CaCd(SeCN)4 in No. 82 was studied in HSE06 hybrid DFT, where its calculated min. direct gap equals 3.93 eV. La4Ac in No. 166 was studied in GGA-PBEsol, where its phonon-limited resistivity along the most conductive direction at 300 K equals 87.41 uOhm cm, its ratio of the largest to the smallest principal resistivity equals 1.07, its Ziman resistivity ρe-ph at T = 77 K equals 21.69 uOhm cm, its temperature coefficient of the phonon-limited resistivity at 300 K equals 0.337 % per K, its electron mean free time in the Drude model at 300 K equals 2.0 fs and its plasma frequency (PBEsol) equals 5.17 eV.